Simulation summary

ωB97X-D3(BJ) gives the reactant complex of the gas-phase reaction Si(CH3)2(N(CH3)2)2 + B(OH)(OSiH3)2 → Si(CH3)2(N(CH3)2)(OB(OSiH3)2) + HN(CH3)2 (singlet; second reactant: a molecular model of boron's hydroxyl; surface modeled: silica) a ΔS(298 K, 1 bar) relative to separated reactants of -179.9 J/(mol K) and a Hirshfeld fragment charge (first reactant) of 0.14 e.